Simulation summary

| Formula | Case | Theory | Remark | Result |
|---|---|---|---|---|
| clean Si(001)-2×1 | reaction Ga(C2H5)3(g) → Ga(C2H5)2* + C2H5* (dissociative adsorption; the two halves go to facing atoms of two dimer rows) at whichever two nearby dimer atoms give the lowest path (bare Si and bare Si), 2.36 nm² cell | r²SCAN+rVV10 | not checked against measurements; a state with two lone dangling bonds may have a lower, spin-polarized form | reaction energy from separated reactants to product -2.92 eV |
| amorphous SiO_x (x = 1.5) in a supercell of composition Si44O66 | reaction Si-Si + HF → Si-F + H-Si of one molecule with one Si-Si bond, arithmetic mean across 3 typical bonds | r²SCAN+rVV10 | this method missed its lab check on reaction energies; the glass is a bond-switching model | overall reaction energy from the free gas molecule and guest-free glass to the product (negative if downhill) -0.77 eV |
| CH2CO(a) → CH2C(a) + O(a) on the Cu(111) facet | - | r²SCAN+rVV10//rev-vdW-DF2 | not checked against measurements | ΔE_r (each adsorbed species calculated separately) 0.20 eV |
| reaction Rh(Me-amd)(CO)2* → Rh(CH3NC(CH2)NCH3)(CO)2* + H* on Si-terminated MnP-type RhSi(011) (axes b < a < c) | Me-amd: N,N'-dimethylacetamidinate | optB88-vdW//rev-vdW-DF2 | this method puts whole depositions too far uphill | ΔE_r (each adsorbed species calculated separately) 0.12 eV |
| CCCC* dissociation to 2 C2* on the Al termination of RuAl(100) | - | rev-vdW-DF2 | not checked against measurements | ΔE_r (each adsorbed species calculated separately) 0.07 eV |
| bare (110) face of molybdenum | reaction MoOCl4 → MoOCl3* + Cl* at a full inhibitor layer of bis(dimethylamino)dimethylsilane (bound by SiMe2(NMe2)2 → SiC6H17N2* + ½ H2; 2.0 per nm²), less one molecule per cell,, supercell area of 1.54 nm² | optB88-vdW//r²SCAN+rVV10 | not checked against measurements; other bonds change too | ΔE_rxn (separated reactants → adsorbed products) -6.87 eV |
| step in which adsorbed CH3CHC and adsorbed O react to give adsorbed CH2CHC and adsorbed OH on Co(0001) | - | rev-vdW-DF2 | not checked against measurements | ΔE_r (each adsorbed species calculated separately) 0.25 eV |
| the reaction SiN(CH3)2* → N(CH3)2* + Si* on Si-terminated HfSi(210) (axes b < c < a) | - | RPBE//rev-vdW-DF2 | not checked against measurements | ΔE_r (each adsorbed species calculated separately) 0.10 eV |
| bare C54-TiSi2(001) | reaction [C6H6N]* + HfCl4 → Cl* + [C6H6N]HfCl3 at a full inhibitor layer of aniline (bound by aniline → C6H6N* + H*; 4.5 per nm²), less one molecule per cell,, 1.57 nm² cell | optB88-vdW//r²SCAN+rVV10 | not checked against measurements; the slab has a lower form | reaction energy from the separated reactants to the separated products 0.58 eV |
| reaction Ru(CH2CHCH2)2(cod)* → Ru(CH2CHCH2)(cod)* + CH2CHCH2* on Ru(0001) | cod: 1,5-cyclooctadiene | optB88-vdW//rev-vdW-DF2 | this method puts whole depositions too far uphill | ΔE_r (each adsorbed species calculated separately) -2.00 eV |
| reaction Mo(CO)6* → Mo(CO)5* + CO* on Si-terminated tetragonal MoSi2(112) precovered with 2.4 Cl per nm² | A = 1.65 nm² | r²SCAN+rVV10//rev-vdW-DF2 | this method puts whole depositions too far uphill | ΔE_r (each adsorbed species calculated separately) -0.77 eV |
| W(110) surface, no adsorbates or surface termination groups | reaction OMe* + H* → MeOH (ligand's removal by adsorbed hydrogen; following MeOH → OMe* + H*), surface supercell of 1.13 nm² | r²SCAN+rVV10 | not checked against measurements | net reaction energy to the desorbed, separated products 2.69 eV; reaction energy to the adsorbed products, before desorption 1.76 eV; energy required to desorb the gaseous product 0.93 eV |